Simulation summary

Compound	Space group	Method	Field gradient Vzz (Lu) [×10²¹ V/m²]	Field gradient's asymmetry (Lu)	Quadrupole coupling size (Lu) [MHz]	Highest NQR line (Lu) [MHz]
Lu2Te4O11	C2/c	DFT (r2SCAN)	9.82	0.73	829	168